DFT results

Cd$_2$Al$_2$S$_5$ in P$\bar{3}$m1, No. 164 by r²SCAN => ρ 3.75 g/cc, signed distance to the hull of all other phases (positive above) 92 meV atom⁻¹, cohesive energy (E$_{coh}$) 3.67 eV/atom
ordered Hf$_{0.5}$Zr$_{0.5}$OsIrAl in P$\bar{4}$m2, No. 115 by r²SCAN => ρ 14.57 g/cc, signed distance to the hull of all other phases (positive above) 15 meV atom⁻¹, cohesive energy (E$_{coh}$) 7.08 eV/atom